isolated Ru adatom on one Ni layer pseudomorphic with Cu(111)
functional: transition-state theory on RPBE with PBEsol's prefactor
remark: not checked against measurements; the added element's arrangement is assumed
hopping rate per path in the easiest direction at 25 °C: 5.8e+10 s⁻¹
hopping rate per path in the easiest direction at 100 °C: 1.3e+11 s⁻¹

acetylacetone (enol) adsorbed on α-cristobalite SiO2(101) with 4.9 single silanols per nm², coverage 0.61 × 10¹⁴ cm⁻², molecular state
functional: r²SCAN+rVV10
slab deformation energy: 0.23 eV
molecular deformation energy on adsorption: 0.04 eV
adsorbate-surface interaction energy E_int at the adsorbed geometry: -1.28 eV
non-local dispersion part of the adsorption energy: -0.34 eV

dissociative ionization of gaseous GaF₂(OH) to GaF₂⁺ + OH + 2e⁻ by electron impact
functional: ωB97M-V//ωB97X-D3(BJ)
remark: not checked against measurements
minimum energy thermochemically required for the reaction at 0 K: 13.43 eV

Cl_O in amorphous In-Ga-Zn-O (In:Ga:Zn = 1:2:1), at an O site originally bonded to Ga at 1.84 Å, Zn at 1.88 Å, Ga at 1.88 Å, Fermi level at the conduction band minimum, against ½Cl2 and ½O2
functional: HSE06 (relaxed in HSE06)
remark: a learned potential made the glass; not checked against measurements; one site in one model; may include the glass's own relaxation; the ion has left its site, so it's more like an interstitial near a neutral vacancy; includes a lasting rearrangement of the glass
formation energy in charge state -1: 3.95 eV

Si(SiH₃)₂(OH)-SiH₃ + HO₂⁻ reaction in water (Si–Si bond oxidation, silicon cluster model), reactants plus 4 explicit H2O, etchant conc. 1 M, multistep oxidative route
functional: B3LYP-D4/C-PCM
remark: this method missed its lab check
free energy rise between the two structures that determine the ωB97M-V barrier (25 °C): 44.0 kJ/mol

gaseous HNSi, name: iminosilylene
functional: ωB97X-D3(BJ)
harmonic frequency 1 of 4 (lowest to highest): 563 cm-1
harmonic frequency 2 of 4 (lowest to highest): 564 cm-1
harmonic frequency 3 of 4 (lowest to highest): 1282 cm-1
harmonic frequency 4 of 4 (lowest to highest): 3785 cm-1

bare RuAl(110) surface, surface Ru atom (bonded to H, 6 Al and 4 Ru, and to C of the adsorbate; 0.1 Å above the adsorbate-free surface's top heavy atom; one of 2 alike) beside reacted GaMe3 (split into CH3Ga (on Ru), CH3 (on Ru) and CH3 (on Al and Ru)), surface concentration Γ = 1.00 nm⁻²
functional: r²SCAN ΔSCF on r²SCAN+rVV10 geometries
remark: its lab check passed, but had no case like this; other products may be lower
Ru 3d5/2 binding energy shift relative to the substrate peak: 0.10 eV
initial-state contribution to the Ru 3d5/2 core-level shift relative to the substrate peak: 0.21 eV
final-state contribution to the Ru 3d5/2 core-level shift relative to the substrate peak: -0.11 eV

the gas-phase reaction Cu(OtBu) → Cu(OH) + Me2C=CH2
functional: CCSD(T)//PBE0-D3(BJ)
remark: not checked against measurements; a large T1 diagnostic
heat of reaction at 298 K (ΔH, negative if exothermic): 69.0 kJ/mol

gas-phase dissociative ionization e⁻ + MgCl(OEt) → MgCl + OEt⁺ (rearranged) + 2 e⁻
functional: CCSD(T)//ωB97X-D3(BJ)
remark: not checked against measurements
minimum energy thermochemically required for the reaction at 0 K: 10.48 eV

reduced-density amorphous InGaZnO₄ (ρ = 4.75 g cm⁻³), O atom (bonded to 2 In, 1 Ga and 1 Zn; 2.95 Å from the defect) at an O vacancy holding one H (charge +1; as H on metal; the missing O was bonded to 2 In and 1 Ga; nearest metals Ga at 1.8 Å, In at 2.3 Å, In at 2.4 Å, Ga at 3.3 Å and Zn at 3.4 Å)
functional: r2SCAN
remark: such values missed their lab check; a learned potential made the glass; the sign means little, as η is near 1
nuclear quadrupole coupling constant C_Q of ¹⁷O: 2.51 MHz
electric field gradient asymmetry parameter: 0.94

tungsten (W) (#229), [11̄0] step on the (110) surface, no reconstruction, monolayer-high
functional: r²SCAN+rVV10 on rescaled PBEsol geometries
remark: not checked against measurements; not resolved from the numerical error
inverse-square step repulsion constant A (A/w² contribution to the step energy per length at separation w): -174 meV Å

isolated neutral Sn–Sb atom pair, in the lowest electronic state located
functional: scalar-relativistic r²SCAN
energy separation of the two lowest-lying electronic configurations found at an internuclear distance of 0.5 Å: 0.23 eV
energy separation of the two lowest-lying electronic configurations found at an internuclear distance of 0.6 Å: 0.86 eV
energy separation of the two lowest-lying electronic configurations found at an internuclear distance of 0.7 Å: 0.17 eV
energy separation of the two lowest-lying electronic configurations found at an internuclear distance of 0.8 Å: 0.14 eV
energy separation of the two lowest-lying electronic configurations found at an internuclear distance of 0.9 Å: 0.92 eV
energy separation of the two lowest-lying electronic configurations found at an internuclear distance of 2.2 Å: 0.56 eV

Pt₇Cu intermetallic (#225)
functional: r2SCAN
remark: not checked against measurements
square of the Drude plasma energy, (ħω_p)²: 54.2 eV²

vacuum-separated Hf₀.₅Zr₀.₅O₂ (100) slab containing 5 cation layers and constructed from the monoclinic structure (space group P21/c), Hf planes alternating with Zr planes, no capping or adsorbates
functional: r²SCAN on r²SCAN+rVV10 geometries
remark: not checked against measurements
surface energy per unit area (mean of both faces): 2.05 J/m2
energy measured from that of the bulk P21/c monoclinic structure: 702.9 meV per cation
vacuum-level difference ΔE_vac between the two sides (absolute value): 0.23 eV

Si(100)-(2×1) with every dimer capped by one NH₂ and one H, the NH₂ groups aligned on one side of the row, F atom (bonded to Si of the surface; one of 3 alike) of reacted ClF3 (split into Cl (on Si) and 3 × F (on Si)), surface concentration Γ = 0.85 nm⁻²
functional: r²SCAN+rVV10
remark: other products may be lower
distance from adsorbate F to the bonded surface Si atom: 1.62 angstrom
vertical offset Δz from the highest non-H atom of the pre-adsorption surface: -1.9 angstrom

clean monoclinic WO₃(001), ordered monolayer of the phosphonic acid C12H24F3O3P (R-PO(OH)2 → RPO3H* + H*, R = 12,12,12-trifluorododecyl, H* on a surface anion), packing density 3.69 molecules/nm², 2 per supercell
functional: BEEF-vdW on rev-vdW-DF2 geometries
remark: this kind of calculation missed its lab check; such changes were mostly too negative; protons moved, so the layer isn't quite the equation's product
ΔWF upon coating (vacuum-level offset, band bending not included): -0.74 eV

12.5 cat.% Al + 6.25 cat.% Ge co-doped tetragonal Hf₀.₅Zr₀.₅O₂ (P42/nmc) with compensating O vacancies on 3.12% of O sites, fully relaxed, single Hf₁₃Zr₁₃Al₄Ge₂O₆₂ SQS
functional: r²SCAN+rVV10
remark: not checked against measurements; the tetragonal cell is distorted, and is tetragonal only on average
mean high-frequency relative permittivity: 4.61

gaseous C3F3, name: trifluoropropargyl radical
functional: B2GP-PLYP-D3(BJ)//ωB97X-D3(BJ)
adiabatic ionisation potential (AIP): 7.97 eV
electron affinity E(optimized neutral) − E(optimized anion): 2.09 eV

reaction Ir(Cp)* → Ir* + (Cp)* on Si-terminated IrSi(011) (axes b < a < c)
functional: rev-vdW-DF2
remark: this method puts whole depositions too far uphill
reaction energy at infinite separation of the adsorbed species: 1.33 eV

adsorbate-free (111) surface of CoSi₂ with Si/Co/Si as its top three atomic layers, Al atom (in CH3AlCl; bonded to C and Cl, and to Co and 2 Si of the surface) of reacted AlMe2Cl (split into CH3AlCl (on Co and Si) and CH3 (on Si)), surface concentration Γ = 0.91 nm⁻²
functional: r²SCAN ΔSCF on r²SCAN+rVV10 geometries
remark: not checked against measurements; other products may be lower
Al 2p3/2 CLS (reference: Al bonded to 2 C and Cl in AlMe2Cl gas, WF of the adsorbate-free surface added): -2.01 eV
initial-state part of the Al 2p3/2 shift (relative to Al bonded to 2 C and Cl in gaseous AlMe2Cl, after adding the adsorbate-free surface's work function): 1.12 eV
final-state (screening) part of the Al 2p3/2 shift (relative to Al bonded to 2 C and Cl in gaseous AlMe2Cl, after adding the adsorbate-free surface's work function): -3.13 eV

gold (Au) (#225), freestanding 3.06-nm-thick (110)-oriented thin film, number of atomic layers: 21, T: 300 K, transport axis: [11̄0]
functional: PBEsol on rescaled r²SCAN geometries
remark: not checked against measurements
ballistic conductance per width G/W at -0.2 eV relative to the Fermi level: 33.8 G₀/nm
ballistic conductance per width G/W at -0.1 eV relative to the Fermi level: 34.8 G₀/nm
ballistic conductance per width G/W at +0.1 eV relative to the Fermi level: 36.2 G₀/nm
ballistic conductance per width G/W at +0.2 eV relative to the Fermi level: 35.9 G₀/nm

gaseous GeMe3(OtBu)
functional: PBE0-D3(BJ)
d_min(Ge-C), central atom to ligand: 1.937 angstrom
longest Ge–C distance from central atom to ligand: 1.948 angstrom
d_Ge-O (central atom-ligand bond): 1.789 angstrom
q_IAO of the central Ge: 1.20 e
q(Ge) of the central atom from Bader analysis: 1.83 e

amorphous AlOF (a-AlOF), reaction AlI2* + F* + SiI4(g) → AlI3* + SiFI3(g) at a top Al atom (originally bonded to 4 F and 2 O), rebuilt surface, 1.39 nm² simulation cell
functional: HSE06-D3(BJ)//r²SCAN+rVV10
remark: not checked against measurements; a state may be metastable; one site of one small amorphous model
ligand uptake energy (negative = exothermic): 0.89 eV

gaseous Si(SiH3)F3, name: trifluoro(silyl)silane
functional: binary-encounter-Bethe (BEB) theory on Hartree-Fock orbitals with an ωB97M-V threshold
remark: not checked against measurements
peak electron-impact total ionization cross section (TICS): 8.60 Å²
peak position of the electron-impact ionization cross section: 90 eV